Formula	System	Method	Remark	Result
Si(100)-(2×1):H,OH with one of each on every dimer and all OH along the same edge of the row	N atom (in C12H33HfN4; bonded to 2 C and Hf; accepting an H bond from O; one of 3 alike) of reacted Hf(NEtMe)4 (turned into C12H33HfN4 (with H from the slab, on O)), adsorbed at an areal density of 0.42/nm²	r²SCAN+rVV10	other products may be lower	N-C bond distance 1.46 Å; N-Hf bond distance 2.12 Å; H···A hydrogen-bond length (accepted from O) 1.74 Å; vertical distance above the highest heavy atom of the adsorbate-free surface 2.1 Å
clean (111) facet of Cu	reaction [C8H20NSi]* + HfCl4 → Cl* + [C8H20NSi]HfCl3* at a full inhibitor layer of butyl(dimethylamino)dimethylsilane (bound by SiMe2(nBu)(NMe2) → SiC8H20N* + ½ H2; 1.3 per nm²), 1.48 nm² supercell	r²SCAN+rVV10	-	interatomic distance between the reacting hafnium and nitrogen atoms at the transition state 2.19 Å; interatomic distance between the reacting hafnium and chlorine atoms at the transition state 3.45 Å; interatomic distance between the reacting chlorine and copper atoms at the transition state 2.39 Å
amorphous oxide with a metal composition of In:Ga:Zn = 1:4:1	O atom (bonded to 3 Ga; 3.81 Å from the defect) at interstitial H (charge -1; as a hydroxyl; nearest metals Ga at 2.4 Å, Zn at 2.5 Å, Zn at 2.5 Å, Ga at 2.8 Å and In at 3.0 Å)	HSE06 on r²SCAN geometries	such values missed their lab check; a learned potential made the glass; it may ionize in a larger cell; metals trap two of the electrons, and in HSE06 such forms are almost never as stable as charge +1	C_Q(¹⁷O) 5.69 MHz
(NH₂ + H)/AlN(101̄0) (one Al-NH₂ bond per top Al, one N-H bond per top N)	surface N atom (bonded to 4 Al; 2.7 Å below the surface's top heavy atom; one of 6 alike)	HSE06 ΔSCF on r²SCAN+rVV10 geometries	its lab check passed, but had no case like this	vacuum-referenced N 1s core-level binding energy calibrated against one experimental peak 400.97 eV; ΔBE(N 1s) vs. the substrate peak 0.03 eV
gaseous GaBr3(NHMe2)	name: tribromo(dimethylamine)gallium	binary-encounter-Bethe (BEB) theory on Hartree-Fock orbitals with an ωB97M-V threshold	not checked against measurements	total electron ionization (EI) cross-section maximum 21.6 Å²; incident electron energy at maximum ionization cross section 68 eV
elementary step *Al(N(CH₃)₂)(CH₃) → *Al(N(CH₃)₂) + *CH₃ on Al₃Ti(110) (Al termination)	-	optB88-vdW//rev-vdW-DF2	the same calculation in rev-vdW-DF2 missed its lab check	intrinsic activation energy of the surface step, from the adsorbed reactant 1.23 eV
a-In-Ga-O (cation ratio In:Ga = 1:2)	O atom (bonded to 2 In and 1 Ga; 3.93 Å from the defect) at an O vacancy (charge 0; the missing O was bonded to 2 In and 2 Ga; nearest metals Ga at 1.8 Å, In at 1.8 Å, Ga at 2.2 Å, In at 2.8 Å and Ga at 3.5 Å)	LAK on r²SCAN geometries	such values missed their lab check; a learned potential made the glass; includes a lasting rearrangement of the glass	C_Q(¹⁷O) 5.53 MHz
tetragonal (P42/nmc) ZrO2 with Ga on 6.25% of the cation sites and Nb on 6.25% of the cation sites	stress-free, one quasi-random Zr28Ga2Nb2O64 cell	DFT-HSE06	not checked against measurements; the tetragonal cell is distorted, and is tetragonal only on average	theoretical band gap Eg (counting any defect levels) 4.91 eV
the gas-phase dissociative electron attachment e⁻ + InH2Br → InH2 + Br⁻	-	B2GP-PLYP-D3(BJ)//ωB97X-D3(BJ)	not checked against measurements	thermodynamic threshold (T = 0 K) 0.45 eV
amorphous oxide with a metal composition of In:Ga:Zn = 2:2:1	O atom (bonded to 2 In and 1 Ga; 1.65 Å from the defect) at interstitial H (charge -1; as a hydroxyl; nearest metals In at 2.6 Å, Ga at 2.7 Å, In at 2.8 Å, In at 2.9 Å and In at 2.9 Å)	DFT-r2SCAN	not checked against measurements; a learned potential made the glass; the structure isn't a minimum in HSE06; metals trap two of the electrons, and in HSE06 such forms are almost never as stable as charge +1; includes a lasting rearrangement of the glass; without the cell's charged background, about 0.2 eV higher per unit of positive charge; with the core hole its sign may differ	ΔEB(O 1s, initial state) with respect to the pristine-film O average 0.04 eV; initial-state O 1s core-level binding energy shift relative to the same atom in the defect-free structure -0.02 eV
reaction Ru(C6H6)(chd)* → Ru(cyclo[CCHCHCHCHCH])(chd)* + H* on Ru(0001) precovered with 3.8 NH per nm²	1.59 nm² cell, chd: 1,3-cyclohexadiene	harmonic transition-state theory on rev-vdW-DF2	this method missed its lab check on clean surfaces' barriers; may be too fast, as any rise to the separated fragments isn't counted	200 °C forward rate constant, log10(k/s⁻¹) 5.9; 300 °C forward rate constant, log10(k/s⁻¹) 7.2; 400 °C forward rate constant, log10(k/s⁻¹) 8.1
BH₃ adsorbed on α-cristobalite SiO₂(101) with 2.4 × 10¹⁴ OSiMe3 and 2.4 × 10¹⁴ OH per cm²	associative (non-dissociative) adsorption at 0.61 nm⁻²	RPBE-D3//r²SCAN+rVV10	not checked against measurements; distant slab atoms move, so it may depend on the cell's size; one of several forms of this termination; counts from the monomer, though the vapour can be largely dimers; at best metastable, as a reacted form is lower in r2SCAN+rVV10	binding energy to the surface (negative if bound) -0.64 eV
interstitial F in amorphous In-Ga-Zn oxide (In:Ga:Zn = 5:1:6)	at a site where it rests at charge -1 as a fluoride ion, with F bonded to Zn at 2.06 Å, Zn at 2.10 Å, Fermi level at the conduction band minimum, against ½F2	DFT-r2SCAN	a learned potential made the glass; not checked against measurements; one site in one model	ΔEf (charge -1) -2.86 eV
amorphous InGaZnO₄ with a low mass density of 5.24 g cm⁻³	O atom (bonded to 2 In, 1 Ga and 1 Zn at 1.98 to 2.13 Å), non-defective cell, melt-quench realization 2	HSE06 on r²SCAN geometries	such values missed their lab check; a learned potential made the glass	C_Q(¹⁷O) -2.49 MHz
Mo((CH3)3CN)(N(CH3)2)2 adsorbed on Mo(110)	-	rev-vdW-DF2	this method missed its lab check	formation energy relative to Mo(s), CH₄(g), NH₃(g) and H₂(g) 3.47 eV
wurtzite Al₀.₆₇Sc₀.₃₃N(0001) film sandwiched between two Al(111) electrodes under short-circuit boundary conditions	8 cation planes thick, ordered alloy with zigzag chains of the rarer cation, fcc Al strained to fit the film, abrupt single-domain model, with 1/3 O added for each outermost cation at its top interface, polarized away from the top interface	RPBE on r²SCAN+rVV10 geometries	not checked against measurements; an electrode reconstructed; an electrode reconstructed in the reference capacitor	top-contact Schottky barrier for electrons minus that of the stoichiometric contact 0.85 eV